Computed values

At the PET-OMat-S (machine-learned potential) level, Zr₂NbRh₂ in Immm shows a volume of 19.1 Å3/atom. At the PBEsol level, TaNbMo12 in R-3 (+1.5% biaxial strain in the (0001) plane) shows a volume of 15.8 Å3/atom. According to HSE06, Be₄CdSe₅ in P3m1 has a ρ of 4.723 g/cm³, a mean NN distance of 2.260 Å, an a-axis length of 3.740 Å, a cell length c of 31.55 Å and an average of the 4 shortest interatomic distances from the Se site of 2.325 Å. At the PBEsol level, CrMnF₆ in R-3 shows a heat of formation of -2.47 eV per atom. According to MS-B86bl, Ga₆P₂AsSb₃ in P3m1 ((0001) in-plane biaxial strain of +1%) has a total energy per atom referenced to zero strain of 2.431 meV atom⁻¹ and an average in-plane normal stress (+ tensile, − compressive) of 1.493 GPa. According to SevenNet-0 (machine-learned potential), Cd₂AlBiO₆ in R3 (remark: without LO-TO splitting) has a highest phonon wavenumber at q = 0 (without LO–TO splitting) of 601 cm^-1. At the PBEsol level, SrFeSb2O6 in R3 (on the lattice of CaFeSb2O6) shows a magnetic moment of 0.40 μB/atom. According to HSE06, CaCrRh₂ in P4/mmm has a theoretical band gap of 0.00 eV. According to HSE06, U3Si in I4/mcm (remark: doubtful: it includes the strain energy of another functional's geometry) has an energy relative to the Fmmm phase of -6.96 meV atom⁻¹. At the HISS level, CaYCo₂Ga in Imm2 (remark: doubtful: it relaxed to a cell whose proportions differ from the given one's by over 8%) shows a theoretical band gap of 0.00 eV. According to PET-OMAD-S (machine-learned potential), ZrTe in P-6m2 (+2.4% uniaxial strain along [11-20], other dimensions held) has a total energy per atom referenced to zero strain of 5.739 meV atom⁻¹ and a σ_uniaxial (tensile > 0) of 3.206 GPa. At the GW (G0W0@HSE06) level, Ta₂O₅ in C2/m shows a theoretical band gap of 5.57 eV. Measurements on Ta2O5 (orthorhombic) find a band gap of 4.1 eV. At the HSE06 level, Pd₂SeS₃ in P2₁ ((001) in-plane biaxial strain of -2.4%) shows a theoretical lowest direct band-gap energy E_dir of 1.884 eV. According to rev-vdW-DF2, HfTaTeSSe2 in C2/m (+1.6% biaxial strain in the (010) plane) has a volume of 24.8 Å3/atom. According to r2SCAN, NiTa₂O₆ in Cmmm (remark: not the ground state) has a ρ of 8.394 g/cm³, a mean NN distance of 1.952 Å, an a-axis length of 6.594 Å, a cell parameter along the b axis of 6.675 Å and a cell length c of 9.287 Å. At the r2SCAN level, InAl₃P₂SbAs in Cm ((100) in-plane biaxial strain of +1%) shows a volume of 24.7 Å3/atom. According to SevenNet-l3i5 (machine-learned potential), Rh₂Ni₇ in Fmmm has a heat of formation of 0.04 eV per atom. According to r²SCAN+rVV10, C₈H₆N₂O₂S₄ in P-1 (under 1.5 GPa) has a theoretical lowest direct band-gap energy E_dir of 1.136 eV. At the MACE-MPA-0 (machine-learned potential) level, BaCr₂O₅ in Pmmn shows a volume of 15.1 Å3/atom. At the B3LYP level, CuBC₄N₄ in P-43m ((110) in-plane biaxial strain of +2%) (remark: doubtful: the step to a band edge, which was taken from another method's bands, may not hold here) shows a theoretical lowest direct band-gap energy E_dir of 5.194 eV. At the r2SCAN level, PbCoF₄ in C2/m shows a shear modulus (VRH average) of 19.65 GPa, an E_Hill of 51.69 GPa, a maximum local spin moment of 2.757 Bohr magnetons, a Poisson's ratio (Hill) of 0.316, a polycrystalline longitudinal sound velocity of 3.379 km/s and a transverse acoustic velocity vT in polycrystalline form of 1.754 km/s. At the PBEsol level, Fe₈Mn₃Pt₂Ni₃ in Amm2 (remark: doubtful) shows a density of electronic states g(E) within roughly 0.4 eV on either side of the Fermi level of 1.151 states/eV per atom, a DOS spin polarization near EF of -6.99 % and a maximum local spin moment of 2.731 Bohr magnetons. According to PBEsol, SnSi₂ in P3m1 has an a-axis length of 4.105 Å, a cell length c of 20.14 Å, a ρ of 3.952 g/cm³ and a mean NN distance of 2.440 Å. At the r2SCAN level, gamma TiAl (-0.5% [001] uniaxial strain) shows an average strain perpendicular to the loading direction of 0.144 %. According to DD-r²SCANH, monoclinic benzene (C₆H₆) (under 1.5 GPa) has a theoretical band gap of 6.63 eV. At the MS-B86bl level, CuAsSe₄ in C2/m shows a density of electronic states g(E) within roughly 0.2 eV on either side of the Fermi level of 0.491 states/eV per atom. At the HSE06 level, Fe₁₄AlSi in Cmmm shows a density of electronic states g(E) within roughly 0.4 eV on either side of the Fermi level of 0.403 states/eV per atom, a DOS spin polarization near EF of -43.91 % and a maximum local spin moment of 3.087 Bohr magnetons. According to PBEsol, Ag₁₂AuSb₃ in Fmm2 has a heat of formation of 0.00 eV per atom. According to PBEsol, PbHfO3 in Amm2 (on the lattice of PbTiO3) has an effective mass of electrons of 0.28 m₀. According to HSE06@PBE, Ca₂ZrSnS₆ in P2₁/c ((001) in-plane biaxial strain of +1.6%) has a theoretical band gap of 1.41 eV. According to PET-MAD-S 1.6 (machine-learned potential), MgAg₂GeSe₄ in Ama2 has a volume of 25.9 Å3/atom. According to r2SCAN, La2Li3AlGe4 in P-4m2 (on the lattice of La2Li3AlSn4) has a mean NN distance of 2.841 Å and a first-shell ⟨d⟩ at the Ge site of 2.723 Å.